Calculated properties

At the DFT-r2SCAN level, interstitial cobalt ($\mathrm{Co_{i}}$) diffusion in 4H-carborundum (path: the lowest for long-range travel within one plane, charge 0) (remark: the supercell may bias an open shell's anisotropy; a doubtful electronic state; it may have changed its form; not checked against measurements) shows a migration barrier at -2% biaxial strain in the (001) plane of 1.953 eV. According to DFT-r2SCAN, migration of the $\mathrm{C_{O}}$–$\mathrm{V_{O}}$ pair in m-zirconium oxide (path: the lowest for long-range travel along one line, charge 0) (remark: a rival form or path lies close; it may have changed its form; not checked against measurements) has a migration barrier at -2% biaxial strain in the (001) plane of 2.174 eV. At the DFT-PBEsol level, migration of the $\mathrm{Ge_{Ti}}$–$\mathrm{V_{Ti}}$ pair in C54 titanium disilicide (path: the lowest for long-range travel along one line) (remark: a rival form or path lies close; it may have changed its form; not checked against measurements) shows a migration barrier at -2% biaxial strain in the (001) plane of 3.789 eV. At the DFT-r2SCAN level, interstitial nickel ($\mathrm{Ni_{i}}$) diffusion in o-hafnium dioxide (Pca2$_1$, #29) (path: the lowest for long-range travel along one line, charge 0) (remark: it may have changed its form; not checked against measurements) shows a migration barrier at -2% biaxial strain in the (001) plane of 0.987 eV. According to DFT-r2SCAN, migration of the $\mathrm{S_{N}}$–$\mathrm{V_{N}}$ pair in beta-trisilicon tetranitride (P6$_3$/m, #176) (path: the lowest for long-range travel, charge +2) (remark: a rival form or path lies close; it may have changed its form; not checked against measurements) has a migration barrier at -2% biaxial strain in the (001) plane of 5.685 eV. At the DFT-r2SCAN level, migration of the $\mathrm{Mg_{Ga}}$–$\mathrm{V_{Ga}}$ pair in beta-gallia (C2/m, #12) (path: the lowest for long-range travel along one line, charge -4) (remark: the pair may not be bound; a rival form or path lies close; it may have changed its form; not checked against measurements) shows a migration barrier at -2% biaxial strain in the (001) plane of 1.933 eV. At the DFT-r2SCAN level, migration of the $\mathrm{La_{Ga}}$–$\mathrm{V_{Ga}}$ pair in wurtzite gallium(III) nitride (P6$_3$mc, #186) (path: the lowest for long-range travel within one plane, charge -3) (remark: a rival form or path lies close; it may have changed its form; not checked against measurements) shows a migration barrier at -2% biaxial strain in the (001) plane of 2.831 eV.